Ru2Al3 (I4/mmm), unsupported nanowire of diameter 0.47 nm with its axis along [100], made, 4 atoms per unit cell, composition Al2Ru2 by r2SCAN meta-GGA (remark: magnetic here, unlike the bulk, perhaps spuriously) → mean change in bond length on relaxing from the ideal cut -3.6 %, largest distance between nuclei across the wire 2.9 Å